When SiH$_2$I$_2$ adsorbed on the Si-terminated HfSi(210) surface (b < c < a) is calculated with rev-vdW-DF2 (remark: an adsorbate has partly split; some starts fell apart, so it may be short-lived), the longest I–Si bond in the adsorbed species is 3.13 angstrom.
We ran rev-vdW-DF2 on SiH2I2 adsorbed on Si-terminated PtSi(011) (axes b < a < c) precovered with 5.1 F per nm² (1.58 nm² cell) (remark: it may split as it lands) and found that its longest I–Si bond in the adsorbed species is 2.48 angstrom and its longest Si–H bond in the adsorbed species is 1.49 angstrom.